DFT results

According to a learned potential, on slabs that it relaxed and DFT didn't, KW<sub>2</sub>N<sub>3</sub> (space group P-6m2) has a surface area share of the dominant form in the equilibrium morphology (slabs relaxed by ML potential, not DFT) of 48 %, an elongation of the equilibrium crystal shape from slabs relaxed with a machine-learned potential rather than DFT of 1 and a sphericity Ψ of the Wulff construction from slabs optimized with a machine-learned interatomic potential and not with DFT of 0.85.
According to HSE06 hybrid DFT, Te17Se12 (space group P1) has a theoretical E<sub>gap</sub> of 0.99 eV.